## Pt<sub>2</sub>SnTiS<sub>8</sub> (space group C2/m)
PBEsol results
E<sub>form</sub>: -0.60 eV atom⁻¹

## CoFeC (space group P2/m), ↑↑↓↓ spin order
r2SCAN results
magnetization M: 0.00 μB/atom

## Rh<sub>3</sub>Nb (space group P6<sub>3</sub>/mmc)
LDA results
E<sub>form</sub>: -0.55 eV atom⁻¹

## Mo6IrRh (space group Pm-3)
rev-vdW-DF2 results
atomic volume: 15.3 Å³/atom

## orthorhombic HgO, +0.75% [100] uniaxial strain
LDA (VWN) results
calculated direct band gap: 1.427 eV

## TiV2MoO6 (space group R3)
LDA results
calculated VBM–CBM gap: 0.00 eV

## HgLi<sub>2</sub>GeS<sub>3</sub>Se (space group Cm)
OFR2 results
electron effective mass m*: 0.21 m_e

## BiInAu<sub>3</sub>Ni (space group P3m1)
r2SCAN results
E<sub>form</sub>: 0.07 eV atom⁻¹

## ordered Hf<sub>1.5</sub>Zr<sub>0.5</sub>C (space group Pm)
SevenNet-l3i5 (machine-learned potential) results
lowest zone-center optical phonon frequency (negative if imaginary): 107.6 1/cm

## AlCu<sub>3</sub>Ti<sub>2</sub> (space group Cmmm)
PBEsol results
lattice parameter a: 4.116 Å
unit-cell edge length b: 12.64 Å
lattice parameter c: 3.139 Å
density ρ: 6.372 g/cm^3
average nearest-neighbor distance: 2.547 Å

## Ga<sub>2</sub>CuNaTe<sub>4</sub> (space group I-42m)
r2SCAN0+SOC results
calculated VBM–CBM gap: 1.23 eV

## InFeY (space group C2/m), at p = 8 GPa
PBEsol results
atomic volume: 18.8 Å³/atom